DFT results

PBEsol on HSE06 geometries gives a vacancy on the oxygen sublattice adjacent to the hydrogen interstitial (V_O–H_i) in tetragonal O4 Si1 Zr1 (#141) (charge 0, spin 1/2, about Cs symmetry, nucleus: O with 1 Si at 1.63 Å and 2 Zr at 2.18 to 2.20 Å, 2.18 Å from the atom with the most spin) (remark: this charge is never the stable one) a ¹⁷O hyperfine coupling (Axx + Ayy + Azz)/3 of 7.88 MHz, an axial component of the ¹⁷O hyperfine tensor, (A∥ − A_iso)/2 of -1.12 MHz and a spin density integrated over the atom's Voronoi cell of 0.042 electrons. r²SCAN+rVV10 predicts that the reaction B-N + CH3OH → B-OCH3 + H-N of one molecule with one B-N bond in H-containing amorphous SiBCN (8 at.% H, simulated as Si28B24N54C8H10) (at one representative 1.44 Å bond, attacked B coordinated to 2 N and 1 C, leaving N coordinated to 2 B and 1 Si at 117° and 121° to that bond) (remark: the glass is a bond-switching model; this glass's gap and easiest reactions may be those of defects; the attacked bond doesn't fully break; counted from a lower form of the glass) has a ΔE_ZPE at the TS (vs. free gas + empty glass) of -0.04 eV and a reaction-energy zero-point correction ΔZPE (free gas and pristine glass as reference) of 0.08 eV.